Computed values

DFT (r2SCAN) gives cubic SnAl3Ru4Fe4Ta4 (P-43m) a density of 11.41 g/cm³, an energy above competing phases of 93 meV/atom, a cohesive energy of 6.02 eV/atom and a states at Fermi level of 0.21 per eV per atom.

DFT (r2SCAN) gives Cu2RhTiO6 (P21) a density of 6.06 g/cm³, an energy above competing phases of 56 meV/atom, a cohesive energy of 5.03 eV/atom and a states at Fermi level of 0.18 per eV per atom.

DFT (r2SCAN) predicts that tetragonal Fe2CaSi2 (I4/mmm) has a density of 4.37 g/cm³, an energy above competing phases of 33 meV/atom, a cohesive energy of 4.50 eV/atom and a states at Fermi level of 0.37 per eV per atom.

DFT (r2SCAN) gives tetragonal Ti3InN3 (P4/mmm) a density of 5.64 g/cm³, an energy above competing phases of 213 meV/atom, a cohesive energy of 5.85 eV/atom and a states at Fermi level of 0.45 per eV per atom.

r2SCAN+rVV10 predicts that CSb3 (C2/m) has a density of 5.42 g/cm³, an energy above competing phases of 470 meV/atom, a cohesive energy of 3.55 eV/atom and a states at Fermi level of 0.05 per eV per atom.

DFT (r2SCAN) predicts that monoclinic Mn7Ca6NaTe14 (P2/c) has a density of 4.51 g/cm³, an energy above competing phases of 92 meV/atom, a cohesive energy of 3.53 eV/atom and a states at Fermi level of 0.31 per eV per atom.

r2SCAN+rVV10 gives cubic BiAuSr2 (Fm-3m) a density of 7.80 g/cm³, an energy above competing phases of 39 meV/atom and a cohesive energy of 3.53 eV/atom.

DFT (r2SCAN) predicts that MnAlSi2 (C2/m) has a density of 3.56 g/cm³, an energy above competing phases of 143 meV/atom, a cohesive energy of 4.13 eV/atom and a states at Fermi level of 0.26 per eV per atom.